{"formula": "free-standing (100) slab of monoclinic (P21/c) ZrO2 with 6 cation layers", "case": "H2O uptake: 3 per 28 Å² per face", "xc": "r2SCAN+rVV10", "remark": "not checked against measurements", "average Bader charge on the cations of cation plane 1, counting inwards from the surface (mean of the two sides) [e]": 2.68, "average Bader charge on the cations of cation plane 2, counting inwards from the surface (mean of the two sides) [e]": 2.68, "average Bader charge on the cations of cation plane 3, counting inwards from the surface (mean of the two sides) [e]": 2.67}
{"formula": "a free-standing (110) film of 8 cation layers cut from tetragonal (P42/nmc) HfO2", "case": "indexed on a 3.6 × 3.6 × 5.2 Å cell, in-plane lattice relaxed, with areas as cut, bare", "xc": "r2SCAN+rVV10", "remark": "not checked against measurements", "average Bader charge on the cations of cation plane 1, counting inwards from the surface (mean of the two sides) [e]": 2.58, "average Bader charge on the cations of cation plane 2, counting inwards from the surface (mean of the two sides) [e]": 2.66, "average Bader charge on the cations of cation plane 3, counting inwards from the surface (mean of the two sides) [e]": 2.67, "average Bader charge on the cations of cation plane 4, counting inwards from the surface (mean of the two sides) [e]": 2.67}
{"formula": "free-standing (101) slab of polar orthorhombic (Pca21) Hf0.5Zr0.5O2 with 16 cation layers", "case": "adsorbate-free, polar along c, Hf and Zr ordered in alternate layers", "xc": "r2SCAN+rVV10", "remark": "not checked against measurements; it may have no barrier to the lower form; only metastable", "cation Bader charge averaged over cation layer 1 (layer 1 at the positive polar face) [e]": 2.57, "cation Bader charge averaged over cation layer 2 (layer 1 at the positive polar face) [e]": 2.65, "cation Bader charge averaged over cation layer 3 (layer 1 at the positive polar face) [e]": 2.67, "cation Bader charge averaged over cation layer 4 (layer 1 at the positive polar face) [e]": 2.67, "cation Bader charge averaged over cation layer 5 (layer 1 at the positive polar face) [e]": 2.67, "cation Bader charge averaged over cation layer 6 (layer 1 at the positive polar face) [e]": 2.67}
{"formula": "a free-standing (100) film of 8 cation layers cut from anatase (I41/amd) TiO2", "case": "2×1 cell, with 2 × (O replaced by 2 F) on each face per 72 Å² cell", "xc": "r2SCAN+rVV10", "remark": "not checked against measurements", "average Bader charge on the cations of cation plane 1, counting inwards from the surface (mean of the two sides) [e]": 2.35, "average Bader charge on the cations of cation plane 2, counting inwards from the surface (mean of the two sides) [e]": 2.35, "average Bader charge on the cations of cation plane 3, counting inwards from the surface (mean of the two sides) [e]": 2.36, "average Bader charge on the cations of cation plane 4, counting inwards from the surface (mean of the two sides) [e]": 2.36}